DFT results

Calculations on orthorhombic PrIrSn$_2$ (#71) with r2SCAN yield an adsorption energy of H2O by r2SCAN of -0.87 eV, an adsorption energy of NH3 by r2SCAN of -0.99 eV and an adsorption energy of H2O less that of NH3 by r2SCAN of 0.121 eV.
With r2SCAN, we obtain for the (010) face of orthorhombic RuIrO$_4$ (#65) a work function of 5.98 eV.
With HSE06, we obtain for cubic GeAs$_4$Te$_8$ (#216) a calculated band gap of 0.25 eV.
Calculations on CsDyZnO3 (Cmcm) with HSE06 (remark: 4f levels left out) yield a calculated band gap of 4.48 eV.